First-principles data

* fifth transition state in the aqueous cleavage of the Ge-N bond of GeF3-NH2 (a cluster model of the oxidised surface of a nitride of Ge) by HF2⁻, 3 further explicit waters, etchant at 1 mol/L, associative path; at this point: Ge-N breaks: ωB97M-V/SMD//B3LYP-D4 WBI of the Ge–N bond to the leaving group 0.04, partial charge on the central Ge from IAO population analysis 1.89 e, net atomic charge of the leaving N from IAO population analysis -0.88 e